DFT results

HSE06 on r2SCAN geometries run on a-InGaZnO4, O atom (neighbours Ga at 1.95 Å (which has 5 O), Zn at 2.06 Å (4 O), In at 2.12 Å (5 O), In at 2.29 Å (5 O); 1.58 Å from the defect) at an O vacancy (charge +2; the missing O was bonded to 1 In, 1 Ga and 2 Zn; nearest metals Ga at 2.0 Å, Zn at 2.1 Å, Zn at 2.2 Å, In at 2.4 Å and Ga at 3.5 Å) (remark: such values missed their lab check; a learned potential made the glass) finished: C_Q(¹⁷O) = -3.01 MHz, asymmetry η_Q of the quadrupole coupling tensor = 0.65